Simulation summary

* 4H-silicon carbide, Si-on-C antisite defect complexed with a vanadium-on-Si substitution, 4H polytype, charge -1, spin 1, on the quasi-cubic site of C and the quasi-cubic site of Si, about C3v symmetry, nucleus: V with 4 C at 2.00 to 2.42 Å and 4 Si at 2.28 to 2.65 Å, part of the defect and with the most spin: hybrid DFT (HSE06) (remark: not checked against measurements) ⁵¹V quadrupolar coupling constant 3.56 MHz, EFG asymmetry parameter η 0.00